[DFT (r2SCAN)] orthorhombic La2Ni2Sn (Immm): volume = 22.3 Å³ per atom
[r2SCAN+rVV10] BaCo2In9 (P6/mmm): volume = 23.1 Å³ per atom